First-principles data

r2SCAN run on SrRu4As12 [Im-3] finished: magnetization M = 0.00 Bohr magnetons per atom